Formula  Space group  System  Theory  Remark  Spectral width of the emission at T = 0 K (e⁻ capture, initial q = -1) [eV]
monoclinic O2Zr  P21/c  Zn-for-Zr substitution (Zn_Zr), μ_tot(q = -1) = 1 μB, μ_tot(q = -2) = 0 μB  HISS  one charge is never the lowest (negative U); such values missed their lab check  0.59